First-principles data

Ca2Cu2In (space group Immm), element: H by r²SCAN -> theoretical bandgap of the H-filled structure 0.00 eV